Within r²SCAN, MnMo4SiB2 in #140 is found to have a formation energy of -0.46 eV per atom.
Within r²SCAN+rVV10, C6H15BrN3NaO3 in P31c is found to have a formation energy of -0.48 eV per atom.
quadruple perovskite Mn4Cu3CeO12 was studied in r²SCAN+U, where its formation energy equals -1.88 eV per atom.
K2CeP2O8 in #141 was studied in r²SCAN, where its formation energy equals -2.79 eV per atom.
Within r²SCAN+rVV10, K2NaTlCl6 in P21/c is found to have a formation energy of -1.77 eV per atom.
Within r²SCAN, Ra3Sc2AmO9 in P-3m1 is found to have a formation energy of -3.12 eV per atom.
Within r²SCAN+rVV10, In3HoDy2Te6 in #12 is found to have a formation energy of -1.13 eV per atom.
Within r²SCAN, HfCrMn in Pm is found to have a formation energy of -0.05 eV per atom.
Within r²SCAN+rVV10, C13H16N4O4S in #2 is found to have a formation energy of -0.21 eV per atom.
AuCu2Pd5 in #71 was studied in r²SCAN, where its formation energy equals -0.03 eV per atom.
Within r²SCAN, Al5Ru6Ti in #65 is found to have a formation energy of -0.76 eV per atom.
C14H19NO in #5 was studied in r²SCAN+rVV10, where its formation energy equals -0.15 eV per atom.
Within r²SCAN+rVV10, ZnMgNa2Sb2 in #72 is found to have a formation energy of -0.51 eV per atom.
Within r²SCAN, Y2Ir5Zn5 in Pmmm is found to have a formation energy of -0.51 eV per atom.
PaI2Br2 in Pbam was studied in r²SCAN+rVV10, where its formation energy equals -1.35 eV per atom.
Within r²SCAN, InCo4Sc5 in #123 is found to have a formation energy of -0.36 eV per atom.
RhV5Ge2 in #115 was studied in r²SCAN, where its formation energy equals -0.46 eV per atom.
Np2SrCs3O9 in #164 was studied in r²SCAN, where its formation energy equals -2.69 eV per atom.
Ga4BaGe3 in #123 was studied in r²SCAN, where its formation energy equals -0.20 eV per atom.
Within r²SCAN+rVV10, VFeK2S4 in #70 is found to have a formation energy of -1.24 eV per atom.
Ni3NbCa2As4 in #115 was studied in r²SCAN, where its formation energy equals -0.72 eV per atom.
Within r²SCAN+rVV10, Cs8As2Te in #71 is found to have a formation energy of -0.69 eV per atom.
Within r²SCAN, Y3Ni2Al7 in R-3m is found to have a formation energy of -0.62 eV per atom.
SbAsTe3 in #62 was studied in r²SCAN+rVV10, where its formation energy equals -0.06 eV per atom.